Computed values

Calculations on the corundum-structured Al2O3 (0001)/Zn (0001) interface with r2SCAN+rVV10 yield an equilibrium interface separation d_eq of 2.28 Å.

Calculations on the Hf-ended SrHfO3 (010)/Co (0001) interface with r2SCAN+rVV10 yield an equilibrium interface separation d_eq of 1.96 Å.

With r2SCAN+rVV10, we obtain for the baddeleyite-structured ZrO2 (001)/TiN (001) interface an equilibrium interface separation d_eq of 2.04 Å.

Calculations on the Ta2O5 (110)/Cu3Au (111) interface with r2SCAN+rVV10 yield an equilibrium interface separation d_eq of 2.13 Å.